First-principles data

free-standing Al2O3(010) (θ parent phase, C2/m, thickness of 7 cation layers), indices defined for lattice constants 11.8, 2.9, 5.6 Å, nothing adsorbed / PBEsol on r2SCAN+rVV10 geometries (remark: not checked against measurements) / surface energy (mean of both faces) 1.8 J/m² / energy relative to the bulk α (corundum, R-3c) phase 603.8 meV per cation